DFT results

[PBEsol] Au₂Bi₂SbSn [Cm, monoclinic]: V/N = 26.8 A^3/atom
[r2SCAN] F₆InMnV [P312, trigonal]: V/N = 16.5 A^3/atom
[HSE06] CdCu₃MgSn [P6₃mc, hexagonal]: calculated band gap = 0.00 eV
[r2SCAN] Ta₃W₅ [R32, rhombohedral]: DOS within ~0.2 eV of E_F = 0.730 states/eV per atom
[HSE06] CrSn₂ [P6₂22, hexagonal], -0.75% biaxial strain in the (0001) plane: calculated band gap = 0.00 eV
[r²SCAN+rVV10] SSe₂Te₃Ti₃ [P3m1, trigonal], on the lattice of Hf3SSe2Te3: DOS within ~0.2 eV of E_F = 0.340 states/eV per atom
[r2SCAN] Co₂Ga₃Ta₃ [P6̄2m, hexagonal]: mass per unit volume = 12.13 g/cc, mean NN distance = 2.571 Å, a-axis length = 6.710 Å, c lattice constant = 3.055 Å, mean Ta-site bond distance (CN = 12) = 2.772 Å
[r2SCAN] Sr2AsBr [R-3m]: V/N = 33.2 A^3/atom